Calculated properties

With optB88-vdW//rev-vdW-DF2, we obtain for the reaction Me-amd* + O* → CH3NC(CH3)NCH2* + OH* on Rh(111) (Me-amd: N,N'-dimethylacetamidinate) (remark: not checked against measurements) a reaction energy (each species adsorbed separately) of -0.01 eV.

With r2SCAN+rVV10, we obtain for the reaction RuO2(OH)(μ-O)* + H2 → (RuO2(OH)(μ-O)·H2)* (with its H-H bond parted) on methylated amorphous SiO2 (a model of SiOCH), with 2.8 Si-CH3 and 1.4 OH per nm², carrying the product of C-H* + RuO4 → C-(RuO4·H)* (supercell area of 1.45 nm²) (remark: not checked against measurements; one patch of a glass that a learned potential made; the slab may have a lower form) a reaction energy (from the separated reactants to the adsorbed products, with the surface annealed) of -1.77 eV.

With optB88-vdW//rev-vdW-DF2, we obtain for SiCl₃I(ads) → SiCl₃(ads) + I(ads) on Ni-terminated δ-Ni₂Si(100) (axes b < a < c) (remark: not checked against measurements) a reaction energy (each species adsorbed separately) of -1.58 eV.

Calculations on the step from cyclo[C(CH₂CH₂)CHCHCHCH]* and O* (initial state) to cyclo[C(CHCH₂)CHCHCHCH]* and OH* (final state) on the Mo(110) facet with r2SCAN+rVV10//rev-vdW-DF2 (remark: not checked against measurements) yield a reaction energy (each species adsorbed separately) of 0.18 eV.

Calculations on the elementary step Si₂H₆_ad → 2 SiH₃_ad on Ru(0001) with a Si precoverage of 11.8 × 10¹⁴ atoms/cm² (A = 1.02 nm²) with rev-vdW-DF2 (remark: not checked against measurements; the surface itself rearranges; the layer rearranges into a lower form than its reference; the layer has a lower arrangement that the search missed) yield a reaction energy (each species adsorbed separately) of -1.72 eV.

With r2SCAN+rVV10//rev-vdW-DF2, we obtain for the dissociation of adsorbed CH₂CHC into adsorbed CH₂CC and H on Ir(211) (remark: not checked against measurements) a reaction energy (each species adsorbed separately) of -0.50 eV.

Calculations on the reaction Mo(CO)6 → Mo(CO)5* + CO at a full inhibitor layer of iodoethane (bound by EtI + H* → C2H5* + HI; 4.5 per nm²), less one molecule per cell, on amorphous Al₂O₃ with 7.2 OH/nm² (supercell area of 1.11 nm²) with r2SCAN+rVV10 (remark: not checked against measurements; one patch of a glass that a learned potential made; the slab has a lower form) yield a reaction energy (from the separated reactants to the adsorbed products) of 0.45 eV.

Calculations on the reaction SiHCl3 → SiHCl2* + Cl* on clean Si₀.₅Ge₀.₅(100)-p(2×2) with buckled dimers (supercell area of 1.22 nm²) with r2SCAN+rVV10 (remark: not checked against measurements; one random arrangement of the alloy) yield a reaction energy (from the separated reactants to the adsorbed products) of -2.10 eV.

With ωB97M-V//r2SCAN+rVV10 with a CCSD(T) cluster correction, we obtain for the reaction Si-H* + SiHCl3 → Si-Cl* + SiH2Cl2 on Si(110), with one H on each top Si atom (1.25 nm² cell) (remark: not checked against measurements) a reaction energy (from the separated reactants to the adsorbed products) of -0.33 eV, a reaction energy (from the separated reactants to the separated products) of 0.01 eV and a desorption energy of the gaseous product of 0.34 eV.

With ωB97M-V//r2SCAN+rVV10, we obtain for the reaction OH* + BuSH → SBu* + H2O (BuSH = butanethiol) on amorphous TiO2 with 4.1 OH per nm² (1.46 nm² cell) (remark: not checked against measurements; one patch of a glass that a learned potential made) a reaction energy (from the separated reactants to the adsorbed products) of -0.66 eV, a reaction energy (from the separated reactants to the separated products) of -0.01 eV and a desorption energy of the gaseous product of 0.65 eV.

With optB88-vdW//r2SCAN+rVV10, we obtain for the reaction RuCpEt(CO)2 → Ru(C5H5)Et(CO)* + CO (RuCpEt(CO)2 = dicarbonyl(cyclopentadienyl)(ethyl)ruthenium) on amorphous WO₃ with an OH density of 4.1 nm⁻², as a model of native W oxide (supercell area of 1.46 nm²) (remark: not checked against measurements; may be too low, as electrons probably enter the slab's coarsely sampled conduction band; one patch of a glass that a learned potential made) a reaction energy (from the separated reactants to the adsorbed products) of 0.56 eV, a reaction energy (from the separated reactants to the separated products) of 0.76 eV and a desorption energy of the gaseous product of 0.20 eV.

Calculations on the etch step (*N)SiF3 + H(g) → *NH + SiF3(g) (H• breaking the last Si-N back bond, from the N side; once the site has reacted with 2 HF) on Si₃N₄ (amorphous, surface F: 4.3 nm⁻², surface NH: 4.3 nm⁻²) (at a site with one Si that starts bonded to F at 1.57, F at 1.58, F at 1.58 and N at 1.67 Å, whose 1.67 Å bond breaks, 1.16 nm² cell) with r2SCAN+rVV10 (remark: not checked against measurements; its edge-sharing tetrahedra may be unusually reactive; one patch of a glass that a learned potential made; one site of one small amorphous model; the surface is metastable, as it has a lower form) yield a reaction energy (from the separated reactants to the separated products) of 0.56 eV, a reaction energy (from the separated reactants to the adsorbed products, before desorption) of -0.24 eV and a desorption energy of the gaseous product of 0.81 eV.

Calculations on scission of surface-bound CoH(PF₃)₂ into surface-bound CoH(PF₃) and PF₃ on Co(0001) with RPBE//rev-vdW-DF2 (remark: this method puts whole depositions too far uphill; a ligand is bound by another atom than usual) yield a reaction energy (each species adsorbed separately) of -0.10 eV.

With r2SCAN+rVV10//rev-vdW-DF2, we obtain for the reaction Pt(CH3)(Cp)* → Pt(CH3)* + (Cp)* on Si-terminated PtSi(011) (axes b < a < c) (remark: this method puts whole depositions too far uphill; the surface itself rearranges) a reaction energy (each species adsorbed separately) of -0.32 eV.

With optB88-vdW//rev-vdW-DF2, we obtain for H loss from cyclo[CH₂CH₂CH₂CH₂CH₂CH₂CHCH]* to the surface, giving cyclo[CH₂CH₂CH₂CHCH₂CH₂CHCH]* + H*, on Cu(111) (remark: not checked against measurements) a reaction energy (each species adsorbed separately) of 1.16 eV.

With r2SCAN+rVV10//rev-vdW-DF2, we obtain for H loss from CH₂C(CH)CH* to give CHC(CH)CH* and H* on the Si-terminated (101̄1) facet of hexagonal-phase MoSi₂ (remark: not checked against measurements) a reaction energy (each species adsorbed separately) of 0.04 eV.

With optB88-vdW//rev-vdW-DF2, we obtain for Ir(cyclo[CH₂CH₂CHCHCH₂CHCHCH])* → Ir* + cyclo[CH₂CH₂CHCHCH₂CHCHCH]* on Al/Ir-terminated IrAl(110) (remark: this method puts whole depositions too far uphill) a reaction energy (each species adsorbed separately) of 1.23 eV.

Calculations on SiH₂CH₂CHCH₂(a) → SiHCH₂CHCH₂(a) + H(a) on CoSi(100)-Co/Si with optB88-vdW//rev-vdW-DF2 (remark: not checked against measurements) yield a reaction energy (each species adsorbed separately) of 0.28 eV.

With r2SCAN+rVV10, we obtain for the reaction Ru(tmm)(CO)3 → C7H5O3Ru* + H* (by C-H scission; Ru(tmm)(CO)3 = tricarbonyl(trimethylenemethane)ruthenium) at a full inhibitor layer of acetic acid (bound by AcOH → C2H3O2* + ½ H2; 7.4 per nm²), less one molecule per cell, on clean (110) facet of W (supercell area of 1.48 nm²) (remark: not checked against measurements) a reaction energy (from the separated reactants to the adsorbed products) of 2.46 eV.

Calculations on the reaction SiF2CH3* → SiFCH3* + F* on Ni/Si-terminated NiSi(111) with rev-vdW-DF2 (remark: not checked against measurements) yield a reaction energy (each species adsorbed separately) of -0.30 eV.

With rev-vdW-DF2, we obtain for the reaction Ti(N(CH3)2)(NH2)(Cp)* + H* → Ti(NH2)(Cp)* + HN(CH3)2* on N/Ti-terminated TiN(100) (remark: this method puts whole depositions too far uphill) a reaction energy (each species adsorbed separately) of 0.37 eV.

With r2SCAN+rVV10, we obtain for the reaction Ge2H6(g) → GeH3* + GeH3* (dissociative adsorption; GeH3 goes to the Sn atom and GeH3 to the Ge atom) at the two atoms of one dimer (bare Ge and bare Sn) on otherwise H-covered Ge(001)-2×1 (2.56 nm² cell) (remark: not checked against measurements; other bonds change too; the product isn't quite the equation's) a reaction energy (from the separated reactants to the product) of -0.47 eV.

Calculations on splitting of chemisorbed OSiO into adsorbed SiO and an oxygen adatom on Si-terminated WSi₂(112) with the tetragonal structure with optB88-vdW//rev-vdW-DF2 (remark: not checked against measurements; the surface itself rearranges) yield a reaction energy (each species adsorbed separately) of 0.68 eV.

Calculations on the surface reaction SiHN(CH₃)₂* → SiN(CH₃)₂* + H* on the Si-terminated IrSi(011) surface (axes b < a < c) with optB88-vdW//rev-vdW-DF2 (remark: not checked against measurements) yield a reaction energy (each species adsorbed separately) of 0.48 eV.

Calculations on the reaction Si-OH + H2 → Si-H + H2O of one molecule with one Si-OH bond in amorphous SiO₂ network averaging 1/6 OH group per Si atom (model stoichiometry Si₃₆O₇₅H₆) (at a representative 1.61 Å Si–O bond, with the attacked Si coordinated by 4 O, and the leaving O by 1 H and 1 Si at 127° to that bond) with r2SCAN+rVV10 (remark: this method missed its lab check on reaction energies; the glass is a bond-switching model) yield a reaction energy (from the free gas and the empty glass, with the by-product removed to the gas, negative if favourable) of 1.22 eV.

With r2SCAN+rVV10//rev-vdW-DF2, we obtain for the Langmuir–Hinshelwood step CH* + O* → C* + OH* on Ni(111) (remark: not checked against measurements) a reaction energy (each species adsorbed separately) of 0.46 eV.

Calculations on the reaction La-O + HF → La-F + H-O of one molecule with one La-O bond in a-La₂O₃ (arithmetic mean across 3 typical bonds) with rev-vdW-DF2 on r2SCAN+rVV10 geometries (remark: the same calculation in r2SCAN+rVV10 missed its lab check on reaction energies; a learned potential made the glass; the search is unsure in glasses with a metal; at some sites the attacked bond doesn't fully break) yield a reaction energy (from the free gas and the empty glass, negative if favourable) of -1.31 eV.

Calculations on the reaction Al(CH3CH(CH2)CH3)2(CH2CHCH2)* → Al(CH3CH(CH2)CH3)2* + CH2CHCH2* on Al/Co-terminated CoAl(110) with r2SCAN+rVV10//rev-vdW-DF2 (remark: this method puts whole depositions too far uphill; a bond is so stretched that an adsorbate may be little more than its pieces; the program warned about an electronic state; the slab's lower magnetic state isn't used) yield a reaction energy (each species adsorbed separately) of -0.26 eV.

With RPBE//rev-vdW-DF2, we obtain for the surface reaction SiI₂N(C(CH₃)(NCH₃))(CH₃)(ads) → SiIN(C(CH₃)(NCH₃))(CH₃)(ads) + I(ads) on CoSi₂(111) with Si termination (remark: not checked against measurements) a reaction energy (each species adsorbed separately) of -0.55 eV.

Calculations on the reaction O-H* + HfCp(NMe2)3 → O-Hf(C5H5)(NMe2)2* + HNMe2 (HfCp(NMe2)3 = (cyclopentadienyl)tris(dimethylamido)hafnium) at a full inhibitor layer of pyrrole (bound by pyrrole + OH* → C4H4N* + H2O; 3.3 per nm²), less one molecule per cell, on amorphous HfO2 with 6.7 OH per nm² (1.19 nm² cell) with r2SCAN+rVV10 (remark: not checked against measurements; a spectator ligand has slipped on or left its metal; one patch of a glass that a learned potential made) yield a reaction energy (from the separated reactants to the adsorbed products) of -0.40 eV.

Calculations on the reaction Cl* + H* → HCl(g) (recombinative desorption) at two neighbouring top atoms (Ga-Cl and Ga-H) on H-terminated GaN(0001) apart from the reaction site (0.75 ML H coverage, 1.05 nm² surface cell) with rev-vdW-DF2//r2SCAN+rVV10 (remark: not checked against measurements) yield a reaction energy (to the separated products) of 3.31 eV.

With r2SCAN+rVV10, we obtain for the reaction Si-C + HCl → Si-Cl + H-C of one molecule with one Si-C bond in hydrogenated amorphous silicon carbonitride (SiCN:H) with 39% H (modelled as Si36N22C28H54) (at one 1.91 Å bond picked as typical, with the attacked Si bonded to 1 N and 3 C, and the leaving C to 4 Si at angles of 99°, 102° and 108° to the bond) (remark: this method missed its lab check on reaction energies; the glass is a bond-switching model; the molecule splits at another bond first) a reaction energy (from the free gas and the empty glass, negative if favourable) of 0.33 eV.